First-principles data

Q: What does r2SCAN+rVV10 give for orthorhombic AmFrHgSe3 in No. 63?
A: The m(Am) is 6.03 μB.

Task: estimate the DFT-r2SCAN result for rhombohedral Ca3Ni8Pt in No. 166.
Answer: m(Pt) 0.05 μB